According to OFR2, Pd₂₁Pb₂P₆ (No. 225) has a mass density of 10.75 g cm⁻³ and a DOS at the Fermi level of 0.22 per eV per atom.
At the r²SCAN+rVV10 level, Bi₂W₃O₁₀(TeO₃)₂ (No. 15) shows a mass density of 7.88 g cm⁻³, a ΔE vs. competing phases of -9 meV/atom and an atomisation energy per atom of 5.38 eV per atom.
At the r²SCAN level, CuMnO₃ (No. 2) shows a mass density of 5.74 g cm⁻³, a ΔE vs. competing phases of 11 meV/atom and an atomisation energy per atom of 4.63 eV per atom.
At the rev-vdW-DF2 level, silver subfluoride (Ag₂F) shows a mass density of 8.71 g cm⁻³, a ΔE vs. competing phases of -31 meV/atom and a DOS at the Fermi level of 0.12 per eV per atom. When it is measured, the density is 8.78 g/cm³ (calculated from crystal structure, X-ray density).
According to r²SCAN, MgHgZn₂Se₄ (No. 121) has a mass density of 5.54 g cm⁻³, a ΔE vs. competing phases of 20 meV/atom and an atomisation energy per atom of 2.74 eV per atom.
At the r²SCAN level, Lu₁₆MgO₂₄ (No. 146) (spin-restricted) shows a mass density of 9.48 g cm⁻³ and an atomisation energy per atom of 7.06 eV per atom.
At the r²SCAN+rVV10 level, K₂MgZnF₆ (No. 123) shows a mass density of 3.67 g cm⁻³, a ΔE vs. competing phases of 1 meV/atom and an atomisation energy per atom of 4.30 eV per atom.
According to GGA-PBEsol, Y2SbS (Pnma) has a mass density of 5.45 g cm⁻³, a ΔE vs. competing phases of 26 meV/atom and a DOS at the Fermi level of 0.35 per eV per atom.
According to r²SCAN+rVV10, Cu₈Cd₃Sn₄NbTe₈Se₈ (No. 8) has a mass density of 5.91 g cm⁻³, a ΔE vs. competing phases of 116 meV/atom, an atomisation energy per atom of 3.39 eV per atom and a DOS at the Fermi level of 0.08 per eV per atom.
At the r²SCAN level, TaPdPt₂ (No. 59) shows a mass density of 18.22 g cm⁻³, a ΔE vs. competing phases of -34 meV/atom, an atomisation energy per atom of 6.58 eV per atom and a DOS at the Fermi level of 0.41 per eV per atom.
According to LDA, L12 ScGa₃ (No. 221) has a mass density of 6.62 g cm⁻³, a ΔE vs. competing phases of -79 meV/atom and a DOS at the Fermi level of 0.43 per eV per atom.
At the r²SCAN level, MgAl2O4 spinel (Fd-3m) shows a mass density of 3.59 g cm⁻³, a ΔE vs. competing phases of -41 meV/atom and an atomisation energy per atom of 6.15 eV per atom. Experiment gives it a density of 3.6 g/cm³ (spinel, 296 K) and a cohesive energy of 6.101 eV per atom.
At the r²SCAN+rVV10 level, Mg₂Sn₂AsP₃ (No. 5) shows a mass density of 3.71 g cm⁻³, a ΔE vs. competing phases of 2 meV/atom and an atomisation energy per atom of 3.44 eV per atom.
At the r²SCAN level, BaAg₄Ga₂ (No. 139) shows a mass density of 8.09 g cm⁻³, a ΔE vs. competing phases of 138 meV/atom, an atomisation energy per atom of 2.86 eV per atom and a DOS at the Fermi level of 0.41 per eV per atom.
According to r²SCAN, Ag₃In (No. 225) has a mass density of 9.90 g cm⁻³, an atomisation energy per atom of 2.79 eV per atom and a DOS at the Fermi level of 0.257 per eV per atom.
According to r²SCAN, Ga₂TeS₂ (No. 109) has a mass density of 4.22 g cm⁻³, a ΔE vs. competing phases of -22 meV/atom and an atomisation energy per atom of 3.47 eV per atom.